Calculated properties

When the (100) surface of PbSn4Se5 in C2/m (12.2 Å film) is calculated with HSE06 (remark: doubtful: the cells may differ in a second way, such as a distortion that only some of them made, so their differences needn't come from the stated change), the computed direct gap E_g,dir is 1.289 eV.
Experiment gives bulk FeAsSe (arsenopyrite type, P21/c) a band gap of 0.6 eV (ceramic, thermal gap, from data at 600-900 K, resistivity versus temperature). When the arsenopyrite-type FeAsSe(010) surface (8.7 Å thick film) is calculated with HSE06, the computed direct gap E_g,dir is 0.890 eV.